We ran B2GP-PLYP-D3(BJ)//ωB97X-D3(BJ) on gaseous Mo(NH2)3⁻ (triplet, anion of: triamidomolybdenum) (remark: the singlet is spin-contaminated, so the true gap is probably about twice this; spin-contaminated) and found that its singlet energy relative to the triplet (without ZPE) is 0.24 eV.